Calculated properties

Calculations on the Hᵢ× defect in Al1 Tc2 (I4/mmm, No. 139) (27-atom cell) with PBEsol yield a maximum change in position of a host atom of 0.062 angstrom.